| crystal | symmetry | system | method | remark | mean electron mass [m_e] |
|---|---|---|---|---|---|
| BiAgCs₂Br₆ | Fm3̄m | pressurized to 3 GPa | r2SCAN+D3(BJ) | - | 0.29 |
| Pb2Mg2SSe3 | P4mm | at 3 GPa | GLLB-SC | - | 0.36 |
| C₆H₂F₄O₂ | P2₁/c | - | r2SCAN+D3(BJ) | - | 0.62 |
| PbMg7S6Se2 | P3m1 | on the lattice of CdMg7S6Se2 | HLE16 | - | 1.59 |
| SrHOF | P6₃mc | +3% [11̄00]/[112̄0] shear strain | WC | - | 0.48 |
| C₃₀H₁₈ | P2₁/c | pressurized to 6 GPa | rVV10 | doubtful: the cell isn't fully relaxed | 1.38 |
| Sn₃O₄ | P2₁/c | - | rev-vdW-DF2 | - | 0.58 |
| HfLiNaTeO₆ | R3 | - | WC | - | 0.61 |
| corundum-type Mg4Ta2O9 | P-3c1 | -1% biaxial strain in the (11-20) plane | PBEsol | - | 1.04 |
| Ba2BiTaO6 | C2/m | - | SCAN | - | 0.48 |
| SnSr₂Cl₈ | C2/m | - | HSE06 | - | 0.69 |
| davemaoite (CaSiO₃) | Pm3̄m | -1.5% isotropic strain within the (001) plane | HSE06 | - | 0.39 |
| LuLiS₂ | R3̄m | -1.5% isotropic strain within the (0001) plane | r2SCAN | - | 0.43 |
| Ge₂Sn₃ZnO₆ | P4mm | pressurized to 0.5 GPa | rVV10 | doubtful | 0.67 |
| Li3SbS3 | R-3 | +1% biaxial strain in the (0001) plane | PBEsol | - | 0.79 |
| Zn₂Mn₂HgSTe₄ | P1 | - | r2SCAN | - | 0.10 |
| C₁₂H₁₂N₂Se₂ | P1̄ | pressurized to 3 GPa | r2SCAN+D3(BJ) | - | 1.57 |
| K₂TeBr₄I₂ | C2/m | -2% isotropic strain within the (010) plane | PBEsol | doubtful | 0.46 |
| C₉F₅N | P1̄ | - | rVV10 | - | 1.58 |
| MgGeIn₂Sb₂O₈ | Cm | constrained to the MgGeAl₂In₂O₈ lattice | r2SCAN | - | 1.50 |
| C14H8S6 | P21/c | - | vdW-DF-cx | - | 2.47 |
| C₂₆H₈Cl₂F₁₄N₂O₄ | P1̄ | - | rVV10 | doubtful: two programs disagree under rVV10 | 2.26 |
| wurtzite AlN | P63mc | +4.5% shear strain between [1-100] and [11-20] | TM | - | 0.30 |
| CBrAs | R3m | - | r2SCAN+D3(BJ) | doubtful | 1.11 |